Computed values

C18H32CdN6O8 [C2] was studied in r2SCAN+rVV10, where its elastic modulus c44 equals 4.7 GPa, its elastic modulus c55 equals 7.0 GPa, its elastic modulus c66 equals 7.9 GPa, its elastic modulus c15 equals -3.8 GPa, its elastic modulus c25 equals 2.2 GPa and its elastic modulus c35 equals 6.9 GPa.
Within DFT (r2SCAN), Ca2MgAu4Zn3 [P-4m2] is found to have an elastic modulus c11 of 74.2 GPa, an elastic modulus c12 of 63.3 GPa, an elastic modulus c13 of 74.5 GPa, an elastic modulus c33 of 108 GPa, an elastic modulus c44 of 18.4 GPa and an elastic modulus c66 of 19.5 GPa.